{"compound": "orthorhombic Ir2Ni2W3", "space_group": "Cmmm, #65", "method": "r2SCAN meta-GGA", "electronic density of states at the Fermi level N(E_F) [per eV per atom]": 0.55}
{"compound": "monoclinic Ag4SeTe2", "space_group": "C2/m, #12", "method": "r2SCAN meta-GGA", "electronic density of states at the Fermi level N(E_F) [per eV per atom]": 0.15}
{"compound": "Cu3NiCr8S16", "space_group": "R3m", "method": "r2SCAN meta-GGA", "electronic density of states at the Fermi level N(E_F) [per eV per atom]": 0.36}
{"compound": "LaCoZn2Ga", "space_group": "P4/mmm", "method": "r2SCAN meta-GGA", "electronic density of states at the Fermi level N(E_F) [per eV per atom]": 0.32}